DFT results

A neutral Se vacancy in Hf2ZrS4Se2 in C2/m (27-atom cell, from the pure elements) was studied in DFT-LDA (remark: doubtful: it includes the strain energy of another functional's geometry), where its formation energy equals 3.23 eV.

Within PET-OMat-S (machine-learned potential), a neutral $\mathrm{V_{Ga}}$ center in GaAlO$_{3}$ in R32, No. 155 (40-atom host supercell, chemical potentials taken from the elemental phases) is found to have a formation energy of 8.30 eV.

Within GGA-PBE, a neutral $\mathrm{V_{Cd}}$ center in Mg$_{5}$Cd in C2/m, No. 12 (36-atom host supercell, Mg-rich regime) is found to have a formation energy of 0.83 eV.

Within PET-OMat-S (machine-learned potential), a neutral C interstitial in CaGa2 in P63/mmc (24-atom cell, Ga-rich) is found to have a formation energy of 2.03 eV.

A neutral Co-on-Si antisite (site 2 of 6) in Co2PtNi3Si6 in Pm (24-atom cell, from the pure elements) was studied in GGA-PBE, where its formation energy equals 1.61 eV.

A neutral $\mathrm{Y_{Co}}$ center in YIrCoSi$_{2}$ in I$\bar{4}$m2, No. 119 (25-atom host supercell, chemical potentials taken from the elemental phases) was studied in GGA-PBE, where its formation energy equals 2.73 eV.

Within r²SCAN+D3(BJ), a neutral $\mathrm{V_{S}}$ center (next to 3 Ti) in TiMoS$_{4}$ in P$\bar{6}$m2, No. 187 (24-atom host supercell, chemical potentials taken from the elemental phases) is found to have a formation energy of 1.66 eV.

A neutral H interstitial in NbSe2 in P63/mmc (24-atom cell, Nb-rich) was studied in optB88-vdW (remark: doubtful: it includes the strain energy of another functional's geometry), where its formation energy equals -0.54 eV.

Within GGA-PBEsol, a neutral Li interstitial in NaFeO2 in P41212 (32-atom cell, from the pure elements) is found to have a formation energy of -0.61 eV.

Within SevenNet-l3i5 (machine-learned potential), a neutral As-on-In antisite in zinc-blende InAs in F-43m (32-atom cell, As-rich) is found to have a formation energy of 0.73 eV.

Within GGA-PBEsol, a neutral $\mathrm{Cl_{i}}$ center in ordered LiCl$_{0.8}$Br$_{0.2}$ in Immm, No. 71 (30-atom host supercell, chemical potentials taken from the elemental phases) is found to have a formation energy of 2.16 eV.

Within MACE-MPA-0 (machine-learned potential), a neutral Rh-on-Co antisite in RhCoAl2 in P4/mmm (32-atom cell, from the pure elements) is found to have a formation energy of -0.96 eV.

Within r²SCAN, a neutral $\mathrm{Hf_{Fe}}$ center in cubic Laves phase HfFe$_{2}$ (24-atom host supercell, Hf-rich regime) (remark: doubtful: it includes the strain energy of another functional's geometry) is found to have a formation energy of 1.32 eV.

A neutral $\mathrm{V_{S}}$ center in Pb$_{3}$S$_{2}$Se in I4/mmm, No. 139 (30-atom host supercell, chemical potentials taken from the elemental phases) was studied in SevenNet-0 (machine-learned potential), where its formation energy equals 1.36 eV.

A neutral $\mathrm{H_{i}}$ center in Sn$_{2}$Si$_{4}$C$_{5}$Ge in P3m1, No. 156 (36-atom host supercell, chemical potentials taken from the elemental phases) was studied in GGA-PBEsol, where its formation energy equals 0.30 eV.

A neutral $\mathrm{V_{Pd}}$ center in PtPdGeSi in Pmc2$_{1}$, No. 26 (32-atom host supercell, chemical potentials taken from the elemental phases) was studied in PET-OMAD-S (machine-learned potential), where its formation energy equals 2.01 eV.

Within r²SCAN, a neutral $\mathrm{V_{Li}}$ center in Li$_{2}$LaAl in Fm$\bar{3}$m, No. 225 (32-atom host supercell, chemical potentials taken from the elemental phases) (remark: doubtful: it includes the strain energy of another functional's geometry) is found to have a formation energy of 0.67 eV.

Within MACE-MPA-0 (machine-learned potential), a neutral Si vacancy (next to 3 Ge, 3 Mo, 2 Si and 2 W) in WMoGe2Si2 in Amm2 (36-atom cell, from the pure elements) is found to have a formation energy of 1.78 eV.

Within PET-OMat-S (machine-learned potential), a neutral $\mathrm{Cu_{i}}$ center in ordered Si$_{0.5}$Ge$_{0.5}$ in I$\bar{4}$m2, No. 119 (30-atom host supercell, Si-rich regime) is found to have a formation energy of 1.53 eV.

Within PBE+D3, a neutral $\mathrm{Te_{i}}$ center in ordered In$_{0.25}$Ga$_{0.75}$Te in P3m1, No. 156 (32-atom host supercell, chemical potentials taken from the elemental phases) (remark: doubtful: it includes the strain energy of another functional's geometry) is found to have a formation energy of 1.54 eV.

A neutral $\mathrm{V_{C}}$ center (site 1 of 3) in Ge$_{2}$SiC$_{3}$ in Cm, No. 8 (36-atom host supercell, chemical potentials taken from the elemental phases) was studied in GGA-PBE, where its formation energy equals 1.76 eV.

Within MACE-MPA-0 (machine-learned potential), a neutral La vacancy (7-fold site) in La2GeSi in Amm2 (32-atom cell, from the pure elements) is found to have a formation energy of 2.62 eV.

A neutral $\mathrm{V_{S}}$ center in Ba$_{2}$Li$_{2}$CS in P$\bar{6}$m2, No. 187 (24-atom host supercell, chemical potentials taken from the elemental phases) was studied in GGA-PBEsol, where its formation energy equals 4.58 eV.

Within r²SCAN, a neutral $\mathrm{V_{S}}$ center in ordered CdS$_{0.25}$Se$_{0.75}$ in P3m1, No. 156 (32-atom host supercell, chemical potentials taken from the elemental phases) is found to have a formation energy of 3.02 eV.